Computed values

Within ωB97X-D3(BJ), gaseous Mo(CO)5(OH2)⁺ (doublet, cation of: aquapentacarbonylmolybdenum) is found to have a highest spin population of a single coordinated CO from Hirshfeld analysis of 0.12 and a Hirshfeld spin population on the aqua ligand of 0.04. gaseous W(CO)4(CNMe)⁻ (doublet, anion of: tetracarbonyl(methyl isocyanide)tungsten) was studied in ωB97X-D3(BJ), where its highest spin population of a single coordinated CO from Hirshfeld analysis equals 0.20 and its Hirshfeld spin population on the methyl isocyanide ligand equals 0.30. Within ωB97X-D3(BJ), gaseous Ru(CO)3(OH2)⁺ (doublet, cation of: aquatricarbonylruthenium) is found to have a highest spin population of a single coordinated CO from Hirshfeld analysis of 0.01 and a Hirshfeld spin population on the aqua ligand of 0.0. Within ωB97X-D3(BJ), gaseous Fe(CO)3(PH3)⁻ (doublet, anion of: tricarbonyl(phosphine)iron) is found to have a highest spin population of a single coordinated CO from Hirshfeld analysis of 0.05 and a Hirshfeld ρ$_{spin}$(PH₃) of 0.06. gaseous W(CO)3(N2)⁺ (doublet, cation of: tricarbonyl(dinitrogen)tungsten) was studied in ωB97X-D3(BJ), where its highest spin population of a single coordinated CO from Hirshfeld analysis equals 0.10 and its Hirshfeld spin population on the dinitrogen ligand equals 0.04. gaseous Ni(CO)3(PMe3)⁻ (doublet, anion of: tricarbonyl(trimethylphosphine)nickel) was studied in ωB97X-D3(BJ) (remark: the ion is at best metastable), where its highest spin population of a single coordinated CO from Hirshfeld analysis equals 0.61 and its Hirshfeld-integrated spin density ρ$_{s}$ on the PMe3 group equals 0.08. Within ωB97X-D3(BJ), gaseous Mo(CO)2(NH3)⁺ (quartet, cation of: amminedicarbonylmolybdenum) (remark: a ground state's spin is unsure) is found to have a highest spin population of a single coordinated CO from Hirshfeld analysis of 0.15 and a Hirshfeld spin population of the ammine ligand of 0.05. gaseous Ru(CO)3(py)⁺ (doublet, cation of: tricarbonyl(pyridine)ruthenium) was studied in ωB97X-D3(BJ), where its highest spin population of a single coordinated CO from Hirshfeld analysis equals 0.01 and its Hirshfeld spin population on the pyridine ligand equals 0.02.